Computed values

We ran phonons alone in PBEsol, at 300 K on Ag3Pd2Sr (Cmmm) and found that its electronic mean free path ℓ at T = 300 K is 23.8 nm.
When In5Te6Cl3 (Pm) is calculated with DD-r2SCANH with spin-orbit coupling, the computed energy gap is 1.84 eV.
We ran r2SCAN on Ti2Ba3GeO9 (Cm) and found that its cell volume per atom is 12.5 Å³/atom.
When Zr2MoRu (Fm-3m) is calculated with PBE, the calculated density is 8.76 g/cc, the signed distance to the hull of all other phases (positive above) is 104 meV per atom, the cohesive energy of the solid is 6.64 eV per atom and the DOS at E_F is 1.02 per eV per atom.
When BeLi2Se2 (Ibam) is calculated with r2SCAN, the ε_inf is 4.50.
When Mn5C2 (C2/c) is calculated with r2SCAN, the spin polarisation P of the electric current is -14 %, the lowest plasma frequency ω_p along any direction is 1.69 eV, the maximum directional plasma frequency ω_p,max is 2.33 eV, the bulk resistivity times mean free path, ρ_0λ is 26.3 10⁻¹⁶ Ω m², the resistivity–mean free path product along the most favorable axis is 21.7 10⁻¹⁶ Ω m² and the product of bulk resistivity and mean free path along the least favourable axis is 36.4 10⁻¹⁶ Ω m².
When TaK3F8 (P63mc) is calculated with HSE06, the computed energy gap is 6.14 eV.
When Li2ZnGa (P63/mmc) is calculated with r2SCAN+rVV10, from the optical spectrum, the Drude plasma energy ħω_p is 6.11 eV.
We ran r2SCAN on ZnTl4Cl6 (R-3c) and found that its calculated density is 5.67 g/cc, its signed distance to the hull of all other phases (positive above) is 34 meV per atom and its cohesive energy of the solid is 2.83 eV per atom.
We ran HSE06 on NaDyTi2O6 (P21/m) (remark: 4f levels left out) and found that its computed direct band gap is 3.90 eV.
We ran PBEsol on Ac2AsTe (P63/mmc) (wavelength: 633, thickness: 200) and found that its minimum ħω_p over polarizations is 1.64 eV, its R at 633 nm is 30 %, its −ε_1/ε_2 at 633 nm is 0.00, its L* value is 61, its a* (+ red, − green) is 5 and its b* value is -1.
We ran HSE06 on RhTlCs2F6 (Fm-3m) and found that its computed energy gap is 4.34 eV.
We ran HSE06 on Rb2Sn2O3 (R-3m) and found that its formation energy per atom is -1.40 eV per atom.
We ran r2SCAN, against HSE06's band edges on Mg incorporated on the Al sublattice in AlTlO2 (R32) and found that its donor ionisation energy (E_C − E_D) is 3.41 eV, its acceptor level above the VBM is 0.56 eV and its deepest defect level measured from the nearest band edge is 0.56 eV.
When TiInS2 (R-3m) is calculated with r2SCAN, the formation energy per atom is -1.19 eV per atom.
When Pd4AcNa (F-43m) is calculated with r2SCAN, the cell volume per atom is 19.6 Å³/atom.